Computed values

monoclinic NaCaBeCl$_{5}$ [C2/c]
functional: r2SCAN+rVV10
theoretical lowest direct bandgap: 6.04 eV

triclinic C$_{28}$H$_{24}$N$_{8}$O$_{10}$Zn [P$\bar{1}$]
functional: HSE06
theoretical lowest direct bandgap: 2.97 eV
theoretical E$_{g}$^SOC: 2.94 eV

Li5CrBr2Cl6 [Cmmm]
functional: HSE06
theoretical lowest direct bandgap: 3.57 eV

orthorhombic CaMg$_{2}$Se$_{3}$ [Immm]
functional: r2SCAN
theoretical lowest direct bandgap: 2.97 eV

monoclinic ferric sulphate
functional: HSE06
theoretical lowest direct bandgap: 3.69 eV

monoclinic CaCuO$_{2}$ [C2/m]
functional: r2SCAN
theoretical lowest direct bandgap: 1.81 eV

AgMgBr4 [P-1]
functional: HSE06
theoretical lowest direct bandgap: 1.19 eV

YScSi4CN6 [P63mc]
functional: HSE06
theoretical lowest direct bandgap: 3.39 eV
theoretical E$_{g}$^SOC: 3.38 eV

BaSn2O3 [Cmcm]
functional: HSE06
theoretical lowest direct bandgap: 1.53 eV
theoretical E$_{g}$^SOC: 1.34 eV
theoretical minimum direct band gap with spin-orbit coupling: 1.53 eV

monoclinic C$_{14}$H$_{12}$CdN$_{6}$O$_{2}$S$_{2}$ [P2$_{1}$/c]
functional: HSE06
theoretical lowest direct bandgap: 3.51 eV
theoretical E$_{g}$^SOC: 3.40 eV

tetragonal Mn$_{2}$GaO$_{4}$ [P4$_{1}$22]
functional: HSE06
theoretical lowest direct bandgap: 2.83 eV

monoclinic C$_{4}$H$_{20}$I$_{8}$N$_{2}$O$_{4}$Sb$_{2}$ [P2$_{1}$/c]
functional: r2SCAN+rVV10
theoretical lowest direct bandgap: 2.24 eV
theoretical E$_{g}$^SOC: 1.92 eV